* a-InGaZnO4, In atom (bonded to 5 O; 3.85 Å from the defect) at interstitial H (charge +1; as a hydroxyl; nearest metals Zn at 2.5 Å, In at 2.6 Å, Ga at 3.0 Å, In at 3.0 Å and In at 3.2 Å): LAK on r²SCAN geometries (remark: such values missed their lab check, which had only other elements; a learned potential made the glass; includes a lasting rearrangement of the glass; the sign means little, as η is near 1) C_Q(¹¹⁵In) 191 MHz